Simulation summary

densified form of amorphous SiO2, one CO2 molecule, at rest in the lowest-energy site of one cell, centered 2.66 Å from the nearest atom of the pristine glass, shortest contact C–O 2.73 Å by r2SCAN+rVV10 (remark: the glass is a bond-switching model) => 7th highest harmonic frequency of the guest (host atoms fixed) 110 cm^-1, 8th highest harmonic frequency of the guest (host atoms fixed) 100 cm^-1, 9th highest harmonic frequency of the guest (host atoms fixed) 70 cm^-1